Computed values

formula & symmetry & case & method & remark & result \\
\hline
zinc blende ZnS & F$\bar{4}$3m, cubic & substitutional Re on the Zn site & HSE06 & - & shortest Re–S separation, defect charge 0 2.42 angstrom; Re displacement from the ideal lattice site, charge state 0 0.02 angstrom; shortest Re–S separation, defect charge -1 2.38 angstrom; Re displacement from the ideal lattice site, charge state -1 0.09 angstrom \\
stibnite (Sb$_{2}$S$_{3}$) & - & substitutional Re on the Sb site, at the 4c position, 6 × S at ⟨d⟩ = 2.84 Å & r2SCAN+rVV10 & this charge state isn't settled & shortest Re–S separation, defect charge +5 2.23 angstrom; Re displacement from the ideal lattice site, charge state +5 0.31 angstrom; shortest Re–S separation, defect charge +4 2.33 angstrom; Re displacement from the ideal lattice site, charge state +4 0.31 angstrom; shortest Re–S separation, defect charge +3 2.39 angstrom; Re displacement from the ideal lattice site, charge state +3 0.33 angstrom \\